Calculated properties

| Crystal | Space group | System | Theory | Result |
|---|---|---|---|---|
| Ca2Rh3Pt | R-3m | Mg substituting for Ca, 1 in 8 | PBEsol | mean density of states in a window of roughly ±0.4 eV centred on E_F 0.831 states/eV per atom |
| La10ZnAgPb6 | P-31m | - | HSE06 | mean density of states in a window of roughly ±0.4 eV centred on E_F 0.794 states/eV per atom; G_H 24.35 GPa; Young's modulus (Voigt–Reuss–Hill average) 62.59 GPa; maximum phonon frequency at Γ (simulation cell) 122.8 cm^-1; VRH Poisson's ratio 0.285; polycrystalline longitudinal sound velocity 3.191 km s⁻¹ |